[HSEsol] NbGa (space group #63), biaxial ε∥ = -0.5%, (010) plane: avg. Fermi velocity vF = 4.956 10⁵ m/s, elastic strain energy = 0.863 meV atom⁻¹, mean in-plane stress σ∥ (positive = tensile) = -1.792 GPa